Computed values

Task: estimate the r2SCAN+U+rVV10 result for TiVI6 (space group P-31m).
Answer: formation energy -0.8 eV per atom